First-principles data

[mBEEF] TiCo2Pt in P4/mmm, -1.5% biaxial strain in the (001) plane (remark: doubtful): N(E) within ~0.2 eV of E_F = 0.367 states/eV per atom, mean Fermi speed = 3.905 10⁵ m/s, spin polarization near the Fermi level = -84.07 %, max. atomic spin moment m_s = 1.426 Bohr magnetons, strain energy = 7.365 meV per atom, mean biaxial stress (tension positive) = -6.035 GPa
[r²SCAN] Zr3CN2 in Cm: N(E) within ~0.2 eV of E_F = 0.485 states/eV per atom, direction-averaged ω_p = 3.393 eV, (ρλ)_avg over directions = 16.59 10⁻¹⁶ Ω m²
[LDA] Ba2IrO4 in I4/mmm, tetragonal: N(E) within ~0.2 eV of E_F = 0.497 states/eV per atom
[HSE06] Hf2ZrLiN in P4/mmm, tetragonal: N(E) within ~0.2 eV of E_F = 0.394 states/eV per atom
[HISS] Zr2V2CN3 in Pm: N(E) within ~0.2 eV of E_F = 0.157 states/eV per atom
[r2SCAN+rVV10] FeB-type titanium monosilicide: N(E) within ~0.2 eV of E_F = 0.276 states/eV per atom
[MS-B86bl] BaSrGaGe in Amm2: N(E) within ~0.2 eV of E_F = 0.464 states/eV per atom, mean Fermi speed = 3.058 10⁵ m/s
[optB88-vdW] Hf5Ta in P-62m: N(E) within ~0.2 eV of E_F = 1.228 states/eV per atom
[WC] CaPtP in P-6m2, hexagonal: N(E) within ~0.2 eV of E_F = 0.419 states/eV per atom, mean Fermi speed = 6.545 10⁵ m/s
[revTPSS] Mg4RhCu in I422, tetragonal, applied [110]–[001] shear of +2.25%: N(E) within ~0.2 eV of E_F = 0.243 states/eV per atom
[MS1] VSi2C3 in P3m1, trigonal: N(E) within ~0.2 eV of E_F = 0.170 states/eV per atom, spin polarization near the Fermi level = 74.80 %, max. atomic spin moment m_s = 0.948 Bohr magnetons
[PBEsol] Pd3Hg in I4/mmm, tetragonal: N(E) within ~0.2 eV of E_F = 0.857 states/eV per atom, mean Fermi speed = 3.211 10⁵ m/s
[r2SCAN+SOC] Y3Au2In in P4/mmm, tetragonal, -1% isotropic strain within the (100) plane: N(E) within ~0.2 eV of E_F = 0.555 states/eV per atom, strain energy = 1.757 meV per atom, mean biaxial stress (tension positive) = -1.125 GPa
[r2SCAN+SOC] SrLaCuIn in F-43m, on the lattice of SrLaAuIn: N(E) within ~0.2 eV of E_F = 0.723 states/eV per atom, mean Fermi speed = 4.121 10⁵ m/s
[vdW-DF3-opt1] Mg2ScZrAu2Ag2 in P-4m2: N(E) within ~0.2 eV of E_F = 0.609 states/eV per atom
[PBEsol] MgHg2MnTe4 in P-4m2, tetragonal (remark: not the ground state): N(E) within ~0.2 eV of E_F = 0.036 states/eV per atom, spin polarization near the Fermi level = 79.52 %, modulus of rigidity (Hill average) = 12.34 GPa, VRH Young's modulus = 33.65 GPa, elastic stiffness constant C11 = 62.75 GPa, elastic stiffness constant C12 = 26.77 GPa
[r2SCAN+SOC] CaScPt2Zn in I-4m2, tetragonal: N(E) within ~0.2 eV of E_F = 0.478 states/eV per atom
[r2SCAN+SOC] Cu2SnTe3 in Imm2, +1% biaxial strain in the (010) plane: N(E) within ~0.2 eV of E_F = 0.099 states/eV per atom, strain energy = 1.678 meV per atom, mean biaxial stress (tension positive) = 0.931 GPa
[HSEsol] NbNi2Si2 in I4/mmm, tetragonal, lattice fixed to that of ZrNi2Si2: N(E) within ~0.2 eV of E_F = 0.324 states/eV per atom
[HSE06] Ti2VC2 in R-3m, rhombohedral: N(E) within ~0.2 eV of E_F = 0.499 states/eV per atom, elastic stiffness constant C11 = 428.2 GPa, elastic stiffness constant C12 = 93.50 GPa, elastic stiffness constant C13 = 68.93 GPa, elastic stiffness constant C33 = 370.0 GPa, elastic stiffness constant C44 = -225.2 GPa
[PBEsol] AuAl in P213, cubic: N(E) within ~0.2 eV of E_F = 0.191 states/eV per atom
[PBEsol] Ag7Cu in Fmmm, orthorhombic: N(E) within ~0.2 eV of E_F = 0.274 states/eV per atom, modulus of rigidity (Hill average) = 32.54 GPa, VRH Young's modulus = 89.71 GPa, Hill-averaged Poisson ratio = 0.379, polycrystalline longitudinal sound velocity = 3.965 km/s, polycrystalline transverse sound velocity = 1.753 km/s
[r2SCAN-L] Pt2Pd3 in I4/mmm, tetragonal, +0.5% isotropic strain within the (110) plane: N(E) within ~0.2 eV of E_F = 2.015 states/eV per atom, strain energy = 0.333 meV per atom, mean biaxial stress (tension positive) = 0.708 GPa
[TM] AuZn5 in P-62m, hexagonal, at 5 GPa: N(E) within ~0.2 eV of E_F = 0.154 states/eV per atom
[r²SCAN] V2W in I4/mmm, on the lattice of Nb2W: N(E) within ~0.2 eV of E_F = 1.490 states/eV per atom, mean Fermi speed = 2.973 10⁵ m/s, direction-averaged ω_p = 5.055 eV, unscreened plasma energy in the basal plane = 5.489 eV, Drude plasma energy ħω_p along the c axis = 4.051 eV, (ρλ)_avg over directions = 7.046 10⁻¹⁶ Ω m²
[PBEsol] CaRu2Al3 in P4/mmm, tetragonal: N(E) within ~0.2 eV of E_F = 0.588 states/eV per atom
[optPBE-vdW] Zr6WPt in I4/mmm, tetragonal: N(E) within ~0.2 eV of E_F = 1.171 states/eV per atom
[vdW-DF-C09] WPd4 in I4/m, tetragonal, lattice fixed to that of WNi4: N(E) within ~0.2 eV of E_F = 0.566 states/eV per atom
[optB88-vdW] Ta2CSi in Pmn21: N(E) within ~0.2 eV of E_F = 0.324 states/eV per atom
[HSE06] CaPtCN in P4/nmm, tetragonal: N(E) within ~0.2 eV of E_F = 0.170 states/eV per atom
[SCAN] Y5Ag in P4/mmm: N(E) within ~0.2 eV of E_F = 1.536 states/eV per atom
[GAM] FeCu4In in F-43m, cubic (remark: not the ground state): N(E) within ~0.2 eV of E_F = 1.125 states/eV per atom, spin polarization near the Fermi level = -61.51 %, max. atomic spin moment m_s = 3.236 Bohr magnetons